Calculated properties

bare 2×2-reconstructed Si(111) containing adatoms and rest atoms, following fluorine adsorption to 7.8 × 10¹⁴ cm⁻², 1.53 nm² cell by r²SCAN+rVV10 (remark: a rebuilt layer, which a real surface needn't reach) -> mean QTAIM (Bader) atomic charge in the starting surface, surface Si subsequently bonded to 1 added F 0.02 e, avg. Bader partial charge, surface Si carrying 1 added F, after modification 0.88 e, starting mean length of the surviving Si–Si back bonds at surface Si to which 1 added F will be bonded 2.389 Å, mean Si–Si back-bond length after modification, intact back bonds of surface Si bonded to 1 added F 2.359 Å
initially bare rutile SnO2(110), after replacing 2.3 O per nm² by S, 1.29 nm² cell by r²SCAN+rVV10 (remark: sensitive to the slab's thickness) -> mean QTAIM (Bader) atomic charge in the starting surface, surface Sn subsequently bonded to 1 added S 2.57 e, avg. Bader partial charge, surface Sn carrying 1 added S, after modification 2.40 e, pre-modification average Sn–O back-bond distance (bonds that remain unbroken) at surface Sn sites that bind 1 added S 2.104 Å, mean bond distance from surface Sn carrying 1 added S to its back-bonded O neighbours, intact bonds, after modification 2.097 Å
initially bare 4H-SiC(11-20) after adsorption of 0.9 HF per nm², 1.07 nm² cell by r²SCAN+rVV10 -> mean QTAIM (Bader) atomic charge in the starting surface, surface Si subsequently bonded to 1 added F 2.76 e, avg. Bader partial charge, surface Si carrying 1 added F, after modification 3.07 e, pre-modification average Si–C back-bond distance (bonds that remain unbroken) at surface Si sites that bind 1 added F 1.796 Å, mean bond distance from surface Si carrying 1 added F to its back-bonded C neighbours, intact bonds, after modification 1.859 Å
pristine p(2×2)-reconstructed Si0.5Ge0.5(100) slab with tilted dimers after Cl adsorption at 4.9 per nm², 1.23 nm² cell by r²SCAN+rVV10 (remark: one random arrangement of the alloy) -> mean QTAIM (Bader) atomic charge in the starting surface, surface Si subsequently bonded to 1 added Cl 0.03 e, avg. Bader partial charge, surface Si carrying 1 added Cl, after modification 0.86 e, average intact back-bond distance to Ge and Si prior to modification, for surface Si subsequently coordinated by 1 added Cl 2.382 Å, ⟨d⟩ after modification (intact back bonds to Ge and Si, surface Si with 1 added Cl) 2.412 Å
non-crystalline Si2N2O with surface densities of 1.7 NH2, 3.4 OH and 3.4 NH per nm², after adsorbing 5.1 HCl per nm², 1.18 nm² cell by r²SCAN+rVV10 (remark: a rebuilt layer, which a real surface needn't reach; one patch of a glass that a learned potential made; the starting surface has a lower form) -> pre-modification mean Bader charge, lifted surface N bonded to 2 added H -1.59 e, mean Bader charge after the modification, lifted surface N bonded to 2 H of the added atoms -1.13 e
I-covered Al(100) at a coverage of 6.3 I atoms/nm², starting from the clean surface, 1.27 nm² cell by r²SCAN+rVV10 (remark: a rebuilt layer, which a real surface needn't reach) -> pre-modification mean Bader charge, lifted surface Al bonded to 1 added I 0.00 e, mean length before the modification step of the back bonds to aluminum that remain intact, at a lifted surface aluminum atom bonded to 1 of the added iodine atoms 2.820 Å, mean interatomic distance r(Al–Al) in the intact back bonds once the surface is modified, for a lifted surface Al with 1 added I attached 2.708 Å
initially bare rutile GeO2(110), after adsorbing 1.9 HF per nm², 1.07 nm² cell by r²SCAN+rVV10 (remark: sensitive to the slab's thickness) -> mean QTAIM (Bader) atomic charge in the starting surface, surface O subsequently bonded to 1 added H -1.23 e, avg. Bader partial charge, surface O carrying 1 added H, after modification -1.24 e, pre-modification average O–Ge back-bond distance (bonds that remain unbroken) at surface O sites that bind 1 added H 1.787 Å, mean bond distance from surface O carrying 1 added H to its back-bonded Ge neighbours, intact bonds, after modification 1.929 Å
HCl-adsorbed a-InGaZnO4 (3.4 HCl/nm², initially bare surface), 1.16 nm² cell by r²SCAN+rVV10 (remark: a rebuilt layer, which a real surface needn't reach; one patch of a glass that a learned potential made) -> mean QTAIM (Bader) atomic charge in the starting surface, surface O subsequently bonded to 1 added H -1.24 e, avg. Bader partial charge, surface O carrying 1 added H, after modification -1.26 e, mean length of the intact back bonds to Ga, In, Zn before the modification (surface O bonded to 1 H of the added atoms) 1.891 Å, mean length of the intact back bonds to Ga, In, Zn after the modification (surface O bonded to 1 H of the added atoms) 1.994 Å